Simulation summary

| formula | space group | system | theory | remark | result |
|---|---|---|---|---|---|
| TaW4GeSi9 | I4mm, no. 107 | (001)-plane biaxial strain: -1% | PET-OMAD-S (machine-learned potential) | - | ΔE vs. the undeformed cell 3.820 meV atom⁻¹; average in-plane normal stress (+ tensile, − compressive) -4.540 GPa |
| HfTaCSi | R3m, no. 160 | (0001)-plane biaxial strain: -1.2% | PET-MAD-S 1.6 (machine-learned potential) | - | ΔE vs. the undeformed cell 2.209 meV atom⁻¹; average in-plane normal stress (+ tensile, − compressive) -2.007 GPa |
| beta-Si3N4 | P63/m | +3% uniaxial strain along [11-20] | GGA-PBE | doubtful | ΔE vs. the undeformed cell 9.281 meV atom⁻¹ |
| MgZn2O3 | Imm2, no. 44 | uniaxially strained by +2.4% along [001] | GGA-PBEsol | - | ΔE vs. the undeformed cell 1.184 meV atom⁻¹ |
| YScIn2N4 | Pm | +3% biaxial strain in the (001) plane, other dimensions held | r2SCAN meta-GGA | doubtful | ΔE vs. the undeformed cell 30.28 meV atom⁻¹ |
| silicon(IV) oxide (SiO2) | P6422, no. 181 | +1% strain along the [11-20] axis, no transverse cell relaxation | r2SCAN meta-GGA | - | ΔE vs. the undeformed cell 0.740 meV atom⁻¹; uniaxial tensile stress (negative in compression) 2.103 GPa |
| platinum dibismuthide (PtBi2) | I4/mmm, no. 139 | (001)-plane biaxial strain: +2% | PBE+D3(BJ) | doubtful | ΔE vs. the undeformed cell 6.416 meV atom⁻¹ |
| Mg2ZnO3 | P-3m1, no. 164 | uniaxially strained by -0.8% along [1-100] | DFT-LDA | - | ΔE vs. the undeformed cell 0.527 meV atom⁻¹; uniaxial tensile stress (negative in compression) -2.275 GPa |
| CdZnW2O8 | P2, no. 3 | uniaxially strained by -3% along [010] | PET-OMat-S (machine-learned potential) | - | ΔE vs. the undeformed cell 3.712 meV atom⁻¹; uniaxial tensile stress (negative in compression) -3.291 GPa |
| indium(II) telluride (InTe) | I4/mcm, no. 140 | (001)-plane biaxial strain: +3% | SevenNet-l3i5 (machine-learned potential) | - | ΔE vs. the undeformed cell 4.930 meV atom⁻¹; average in-plane normal stress (+ tensile, − compressive) 0.737 GPa |
| ZrVN2 | P4/mmm, no. 123 | uniaxially strained by +1.5% along [110] | CHGNet 0.3.0 (machine-learned potential) | - | ΔE vs. the undeformed cell 1.519 meV atom⁻¹; uniaxial tensile stress (negative in compression) 2.998 GPa |
| 24R-carborundum | R3m, no. 160 | (0001)-plane biaxial strain: +1.5% | Tersoff (force field) | - | ΔE vs. the undeformed cell 8.348 meV atom⁻¹; average in-plane normal stress (+ tensile, − compressive) 8.586 GPa |
| TaSiCSn | Pmm2, no. 25 | ε_biax = -2.4% in the (001) plane, all other strains zero | GGA-PBE | doubtful | ΔE vs. the undeformed cell 16.73 meV atom⁻¹ |
| Cd2SeTe | R3m, no. 160 | (0001)-plane biaxial strain: +2% | PET-OMAD-S (machine-learned potential) | - | ΔE vs. the undeformed cell 5.725 meV atom⁻¹; average in-plane normal stress (+ tensile, − compressive) 1.457 GPa |
| dilanthanum tricarbide (La2C3) | I-43d, no. 220 | -1.5% strain along the [111] axis, no transverse cell relaxation | MACE-MPA-0 (machine-learned potential) | - | ΔE vs. the undeformed cell 1.708 meV atom⁻¹; uniaxial tensile stress (negative in compression) -2.152 GPa |
| baddeleyite-type TaNO | - | uniaxially strained by -1.2% along [001] | GGA-PBE | - | ΔE vs. the undeformed cell 2.071 meV atom⁻¹; uniaxial tensile stress (negative in compression) -4.838 GPa |
| monoclinic gallium sesquioxide | - | (010)-plane biaxial strain: +1.5% | GFN1-xTB (tight binding) | - | ΔE vs. the undeformed cell 3.723 meV atom⁻¹; average in-plane normal stress (+ tensile, − compressive) 3.468 GPa |
| CoNiAs2 | P-3m1 | -0.8% uniaxial strain along [11-20] | PET-MAD-S 1.6 (machine-learned potential) | - | ΔE vs. the undeformed cell 0.496 meV atom⁻¹; uniaxial tensile stress (negative in compression) -1.351 GPa |
| Y2CdP2Br2 | R3m | +1.5% biaxial strain in the (0001) plane | GGA-PBE | - | ΔE vs. the undeformed cell 3.167 meV atom⁻¹; average in-plane normal stress (+ tensile, − compressive) 1.171 GPa |
| Ga4Al2N5P | P3m1, no. 156 | (0001)-plane biaxial strain: -1.2% | PET-OMAD-S (machine-learned potential) | - | ΔE vs. the undeformed cell 3.544 meV atom⁻¹; average in-plane normal stress (+ tensile, − compressive) -3.905 GPa |
| MgSiO3 | C2/m | +2.25% uniaxial strain along [010], other dimensions held | rigid-ion Morse (force field) | - | ΔE vs. the undeformed cell 5.367 meV atom⁻¹; uniaxial tensile stress (negative in compression) 7.353 GPa |
| HfTiS4 | P-3m1, no. 164 | uniaxially strained by +2.4% along [0001] | r2SCAN+rVV10 | - | ΔE vs. the undeformed cell 1.001 meV atom⁻¹; uniaxial tensile stress (negative in compression) 0.778 GPa |
| KSrCO3F | P-6m2, no. 187 | (11-20)-plane biaxial strain: +3% | PET-MAD-S 1.6 (machine-learned potential) | - | ΔE vs. the undeformed cell 8.426 meV atom⁻¹; average in-plane normal stress (+ tensile, − compressive) 2.662 GPa |
| GeSi2 | I-4m2, no. 119 | ε_biax = +1% in the (001) plane, all other strains zero | MACE-MPA-0 (machine-learned potential) | - | ΔE vs. the undeformed cell 2.315 meV atom⁻¹; average in-plane normal stress (+ tensile, − compressive) 1.700 GPa |
| Ga8PAs7 | Cm, no. 8 | +1.8% [001]/[010] shear strain | MACE-MPA-0 (machine-learned potential) | - | ΔE vs. the undeformed cell 0.926 meV atom⁻¹; stress in shear 0.708 GPa |
| BeGeP2 | I-42d, no. 122 | +3% strain along the [001] axis, no transverse cell relaxation | RPBE | - | ΔE vs. the undeformed cell 7.082 meV atom⁻¹; uniaxial tensile stress (negative in compression) 4.239 GPa |
| Ga4AlAsPSb3 | Cm | -3% uniaxial strain along [001] | PET-MAD-S 1.6+D3(BJ) (machine-learned potential) | - | ΔE vs. the undeformed cell 8.383 meV atom⁻¹; uniaxial tensile stress (negative in compression) -3.521 GPa |
| NbRuCo | Imma, no. 74 | (100)-plane biaxial strain: +2% | PET-OMat-S (machine-learned potential) | - | ΔE vs. the undeformed cell 11.48 meV atom⁻¹; average in-plane normal stress (+ tensile, − compressive) 6.113 GPa |
| Pt2GeSi | Pmc21, no. 26 | +2.25% [100]/[001] shear strain | MACE-MPA-0 (machine-learned potential) | - | ΔE vs. the undeformed cell 1.162 meV atom⁻¹; stress in shear 1.032 GPa |
| InGa2Al3N6 | P3m1, no. 156 | -3% strain along the [0001] axis, no transverse cell relaxation | PET-MAD-S 1.6+D3(BJ) (machine-learned potential) | - | ΔE vs. the undeformed cell 11.88 meV atom⁻¹; uniaxial tensile stress (negative in compression) -11.21 GPa |
| VWN2 | Imm2, no. 44 | (010)-plane biaxial strain: -1% | PET-OMAD-S (machine-learned potential) | - | ΔE vs. the undeformed cell 3.465 meV atom⁻¹; average in-plane normal stress (+ tensile, − compressive) -6.229 GPa |
| cubic cadmium monosulfide | F-43m, no. 216 | uniaxially strained by -2% along [001] | GGA-PBEsol | - | ΔE vs. the undeformed cell 0.857 meV atom⁻¹; uniaxial tensile stress (negative in compression) -0.513 GPa |